* LaLuAl2O6 in Pmma, Pmma ordering, 33% unlike pairs: TPSS (remark: doubtful: it includes the strain energy of another functional's geometry) formation energy -3.4 eV per atom
* SnZnSSe, 2D form: SCAN (remark: doubtful: it includes the strain energy of another functional's geometry) formation energy -0.4 eV per atom
* BiSbS3 in C2/m: LDA (remark: doubtful: it includes the strain energy of another functional's geometry) formation energy -0.4 eV per atom
* PdCu7In4 in P-3m1: r²SCAN formation energy -0.1 eV per atom
* Ba2ZnBi2 in Ibam: PBE+D3 formation energy -0.8 eV per atom
* CsBiZr2O6 in P4/mmm: GGA-PBE (remark: doubtful: it includes the strain energy of another functional's geometry) formation energy -2.5 eV per atom
* Pt2PdNiGe4 in Pm: GGA-PBE formation energy -0.4 eV per atom
* Mg2CdCaO4 in Cm: r²SCAN formation energy -2.4 eV per atom
* RuCoNi in I4mm: GGA-PBEsol formation energy 0.1 eV per atom
* FeNiSbBr in P3m1: PET-OMat-S (machine-learned potential) (remark: doubtful: it relaxed to a cell whose proportions differ from the given one's by over 8%) formation energy 0.1 eV per atom
* Sn2HfZrO6 in P4/mmm: GGA-PBEsol formation energy -2.4 eV per atom
* Sn2ZrSiGe4 in Pm: r²SCAN+rVV10 formation energy 0.2 eV per atom